| Crystal | Space group | Case | Functional | Result |
|---|---|---|---|---|
| In5P3As2 | Cm | Si substituting for As (site 1 of 2), 25% Si | r2SCAN | a-axis lattice constant 14.04 angstrom; cell parameter along the b axis 4.176 angstrom; length of lattice vector c 10.42 angstrom; mean dopant-site bond length (CN = 4) 2.584 angstrom; per-atom volume change ΔV/V$_{0}$ -0.305 % |
| Ti$_{5}$MoIr$_{6}$ | #6 | neutral v$_\text{Ir}$ (site 4 of 6), pure-element reservoirs, 24-atom supercell | PBEsol | defect formation enthalpy ΔH$_{f}$ 2.38 eV |